{"compound": "Bi2InSn2Tl", "space_group": "Pm", "system": "2 + 2 superlattice", "method": "PBEsol", "density of states within about 0.4 eV of the Fermi energy [states/eV per atom]": 0.520}